Simulation summary

Within PET-OMat-S (machine-learned potential), neutral interstitial mercury (Hg_i) in HgRhF6 (R-3, no. 148) (32-atom cell, from the pure elements) is found to have a ΔE_f of -0.42 eV. Within r2SCAN, the neutral platinum vacancy (V_Pt) in PtNi3Al4 (I4/mmm, no. 139) (32-atom cell, from the pure elements) is found to have a ΔE_f of 2.09 eV. Within vdW-DF2, the neutral magnesium vacancy (V_Mg) (site 3 of 3) in ordered Mg0.875Zn0.125 (P3m1, no. 156) (72-atom cell, Mg-rich) (remark: doubtful: it includes the strain energy of another functional's geometry) is found to have a ΔE_f of 0.48 eV. Within r2SCAN, a neutral lithium interstitial defect (Li_i) in Ba4Bi2O (P2_1/m, no. 11) (28-atom cell, from the pure elements) (remark: doubtful) is found to have a ΔE_f of 0.65 eV. Within HSE06, a neutral Sr-on-La antisite (site 3 of 3) in SrLa3Ti4O12 (Pmm2) (40-atom cell, from the pure elements) (remark: doubtful: it includes the strain energy of another functional's geometry) is found to have a ΔE_f of -0.23 eV. The neutral oxygen vacancy (V_O) (site 3 of 3) in AgInSe2O8 (C2/m, no. 12) (36-atom cell, from the pure elements) was studied in PBEsol, where its ΔE_f equals 1.22 eV. The neutral bismuth vacancy (V_Bi) in BiGaO3 (Cm, no. 8) (30-atom cell, from the pure elements) was studied in PBEsol, where its ΔE_f equals 5.97 eV. Within PBEsol, neutral interstitial lithium (Li_i) in ordered Na0.5Li0.5YF4 (Cmcm, no. 63) (24-atom cell, from the pure elements) (remark: doubtful: two programs disagree under PBEsol) is found to have a ΔE_f of 1.31 eV. Within r2SCAN, neutral antisite zinc on the niobium sublattice (Zn_Nb) in Nb3Zn (Pm-3n, no. 223) (32-atom cell, Nb-rich) is found to have a ΔE_f of 0.10 eV. Within PBEsol, neutral interstitial palladium (Pd_i) in SrPd3Au2 (P6/mmm, no. 191) (36-atom cell, from the pure elements) is found to have a ΔE_f of 0.46 eV. The neutral germanium vacancy (V_Ge) in CaGeN (P4/nmm, no. 129) (24-atom cell, from the pure elements) was studied in PET-OMAD-S (machine-learned potential), where its ΔE_f equals 2.02 eV. The neutral palladium vacancy (Vac_Pd) (next to 5 Ge, 3 Ni, 4 Pd and 1 V) in VPd4Ni3Ge4 (Amm2, no. 38) (36-atom cell, from the pure elements) was studied in r2SCAN (remark: doubtful), where its ΔE_f equals 1.42 eV.